Calculated properties

1. CrAl [P4/nmm], (001) slab, 11.6 Å film: PBEsol E_surf 1.32 J m⁻²
2. Pd2AgCuIn [R3m], (11-20) slab, 4.3 Å film: N12 WF 4.07 eV
3. Ti4AlAsN2 [P-6m2], neutral native Al interstitial, 32-atom cell, from the pure elements: PET-OMat-S (machine-learned potential) formation energy E_f 1.75 eV
4. P2S7 [P-1], neutral S-site vacancy (site 1 of 7), 36-atom cell, P-rich: TM (remark: doubtful: it includes the strain energy of another functional's geometry) formation energy E_f 1.30 eV
5. Sc2ZrAl6 [P6/mmm], Ti substituting for Zr, 1 in 6: LDA (remark: doubtful: it includes the strain energy of another functional's geometry) energy of substitution 0.57 eV
6. VCd3Ga3 [R-3m]: HSEsol mean density of states in a window of roughly ±0.4 eV centred on E_F 0.297 states/eV per atom, Hill-averaged shear modulus G_H 47.83 GPa, Hill Young's modulus E_H 122.7 GPa, elastic modulus C11 192.0 GPa, elastic modulus C12 67.13 GPa, elastic modulus C13 47.20 GPa
7. CaPdBi [F-43m], (110) slab, 7.1 Å film: MS-PBEl (remark: doubtful: it includes the strain energy of another functional's geometry) E_surf 0.71 J m⁻²
8. NbW2S3Se3 [P3m1], Sb substituting for Nb, 1 in 4: GFN1-xTB (tight binding) mean density of states in a window of roughly ±0.4 eV centred on E_F 0.308 states/eV per atom
9. NiAgF2 [R-3m], (11-20) slab, 8.7 Å film: AM05 (remark: doubtful) mean density of states in a window of roughly ±0.2 eV centred on E_F 0.327 states/eV per atom, spin polarisation of the electronic states near the Fermi level -71.13 %
10. RuSnSe, (010) film, about 9 Å thick (on the ordered crystal's own axes), with Te for the outermost Se: HSE06 mean density of states in a window of roughly ±0.2 eV centred on E_F 0.403 states/eV per atom
11. NaAg2Cl3 [I4/mmm], Se substituting for Cl (next to 5 Ag and 1 Na), 1 in 15: r2SCAN a 3.909 Å, cell length c 16.91 Å, mean distance between the dopant and its 6 nearest neighbours 2.718 Å, relative change in volume per atom 0.100 %
12. PdFe4Ni2 [P-1]: r2SCAN mean density of states in a window of roughly ±0.4 eV centred on E_F 0.697 states/eV per atom, spin polarisation of the electronic states near the Fermi level -62.56 %, largest local magnetic moment (spin contribution) 3.047 Bohr magnetons
13. CsAcSSe [R3m], (11-20) slab, 8.9 Å film: r2SCAN calculated E_g^dir 2.837 eV
14. ordered InAs0.2Sb0.8 [Cm], (010) slab, 6.8 Å film: PBEsol EA 4.49 eV
15. CuZnGaSe3 [Cm], (010) slab, 7.9 Å film: PBEsol EA 3.90 eV
16. Hf2SnGeO8 [C2/m], neutral O-site vacancy (next to 1 Ge and 2 Hf), 36-atom cell: r2SCAN average outward relaxation of the first-neighbor shell around the defect -0.107 Å, max. displacement of host atoms 0.632 Å
17. HfGeS [P4/nmm], Al substituting for Ge, 1 in 8: MS1 (remark: doubtful: it includes the strain energy of another functional's geometry) energy of substitution 0.01 eV
18. lutetium orthovanadate (LuVO4) [C2/c], Fe substituting for vanadium, 1 in 4: r2SCAN net magnetic moment of the simulation cell (spin only) 3 Bohr magnetons, largest local magnetic moment (spin contribution) 2.198 Bohr magnetons
19. CaPtH4, (001) film, about 10 Å thick (on the ordered crystal's own axes): TM ionisation energy 6.08 eV
20. clinopyroxene magnesium metagermanate [C2/c], Zn substituting for Mg (site 1 of 2), 1 in 8: PBEsol energy of substitution 3.02 eV
21. Pt8Ge [I4/mmm], (100) slab, 12.4 Å film: r2SCAN mean density of states in a window of roughly ±0.2 eV centred on E_F 0.961 states/eV per atom
22. MgYSn2 [I-42m], neutral native Mg interstitial, 32-atom cell, from the pure elements: PET-OMAD-S (machine-learned potential) formation energy E_f 1.01 eV
23. In6Ga2As7Sb [Cm], neutral As antisite on the Ga site (site 2 of 2), 48-atom cell, from the pure elements: r2SCAN+D3(BJ) (remark: doubtful: it includes the strain energy of another functional's geometry) formation energy E_f 1.79 eV
24. 1T-platinum disulfide, Ni substituting for Pt, 1 in 9: RS-DDH calculated widest DOS gap near the Fermi level E_F 0.708 eV, calculated E_gap (HOMO-LUMO) 0.708 eV; vs experiment: undoped PtS2 (P-3m1): band gap 0.95 eV
25. MgZr4Rh5 [P4/mmm]: HSE06 (remark: doubtful: it includes the strain energy of another functional's geometry) heat of formation -0.94 eV/atom
26. Ta2MoCrN4 [P-6m2]: PBEsol (remark: without LO-TO splitting) highest Γ-point phonon frequency 600 1/cm
27. AuCu2 [P63/mmc], neutral C in an interstitial position, 36-atom cell: r2SCAN mean density of states in a window of roughly ±0.4 eV centred on E_F 0.304 states/eV per atom
28. Hf4CuGaC2 [P-6m2], Li substituting for Cu, 1 in 4: r2SCAN+rVV10 mean density of states in a window of roughly ±0.4 eV centred on E_F 0.463 states/eV per atom
29. Ge3Se2Te [P3m1]: r2SCAN+rVV10 a 4.003 Å, cell length c 10.56 Å
30. Ag5CuAl4 [Pm], Mg substituting for Ag (site 4 of 5), 1 in 20: PET-OMat-S (machine-learned potential) energy of substitution 0.01 eV
31. Ca2Pd6Sb [C2/m], (110) slab, 9.7 Å film: HSE06 calculated E_g 0.00 eV
32. MgYSc2Zn4 [R-3m], (10-10) surface, 4.1 Å film: PBEsol calculated E_g 0.00 eV